trigonal NbMo2Se2Te4 (P3m1)
functional: rVV10
electronic DOS in a window of about ±0.4 eV centered on the Fermi energy: 0.539 states/eV per atom

ScCuIn (P63/mmc), neutral Sc interstitial, 36-atom cell
functional: BEEF-vdW
electronic DOS in a window of about ±0.4 eV centered on the Fermi energy: 0.702 states/eV per atom

monoclinic Sr2CaPt7Si2 (C2/m), neutral vacancy on the silicon sublattice (V_Si), 36-atom supercell
functional: HSEsol
electronic DOS in a window of about ±0.4 eV centered on the Fermi energy: 0.256 states/eV per atom

tetragonal ordered YIn0.2Al0.8 (P4/mmm)
functional: PBEsol
electronic DOS in a window of about ±0.4 eV centered on the Fermi energy: 0.458 states/eV per atom